r2SCAN meta-GGA gives RuRb4F6 (R-3c, no. 167) a ΔE$_f$ of -2.53 eV atom⁻¹.
r2SCAN meta-GGA gives ZnSi$_4$C$_3$N$_2$ (I$\bar{4}$m2, tetragonal) a net magnetization of 0.00 Bohr magnetons per atom.
r2SCAN+rVV10 predicts that CsTlCdTe$_2$Se (Cc, monoclinic) has a ΔE$_f$ of -0.67 eV atom⁻¹.
r2SCAN+rVV10 gives HfBiSb (P4/nmm, tetragonal) a shear modulus G of 40 GPa and a tensile modulus of 104 GPa.
r2SCAN meta-GGA gives the Ba$_2$Pb(111) surface (Fm$\bar{3}$m, cubic) a γ$_{surf}$ of 0.32 J/m².
rev-vdW-DF2 predicts that BaCa$_2$Bi$_3$ (P$\bar{6}$2m, hexagonal) has a volume per atom of 37.8 A^3/atom.
r2SCAN+rVV10 predicts that the Tl$_2$Sn$_2$S$_3$(100) surface (C2/c, monoclinic) has a γ$_{surf}$ of 0.39 J/m².
r2SCAN+rVV10 predicts that InGa$_2$Se$_4$ (Cc, monoclinic) has a net magnetization of 0.00 Bohr magnetons per atom.
r2SCAN meta-GGA gives Mg$_3$AlB$_6$O (R3m, rhombohedral) (spin-orbit: if heavy) an electrical resistivity of a square nanowire 8 nm wide at 300 K (r2SCAN, with any SOC correction) of 14.6 micro-ohm cm.
isotropic Eliashberg theory in r2SCAN gives Sc$_3$C$_4$ (Cmcm, orthorhombic) (spin-orbit: if heavy) a r2SCAN-based isotropic Migdal–Eliashberg critical temperature corrected for spin-orbit interaction where applicable of 0.0 K.
r2SCAN+U+rVV10 predicts that Mg$_9$MnO$_8$(AsO$_4$)$_2$ (R$\bar{3}$m, rhombohedral) has a density of 3.98 g/cm3 and a decomposition energy (negative if stable) of -18 meV per atom.
r2SCAN meta-GGA predicts that Zn$_3$NiTi$_2$O$_9$ (P3c1, trigonal) has a density of 5.56 g/cm3, a decomposition energy (negative if stable) of 88 meV per atom and a crystal binding energy relative to isolated atoms of 5.03 eV atom⁻¹.